[PBEsol] VAlC₂ (space group P3m1), -2% biaxial strain in the (0001) plane (remark: doubtful): energy relative to the unstrained cell = 12.96 meV/atom
[LDA] Ga₃In₂As₅ (space group Imm2), -1.6% biaxial strain in the (001) plane: energy relative to the unstrained cell = 4.055 meV/atom, mean in-plane stress, positive in tension = -1.710 GPa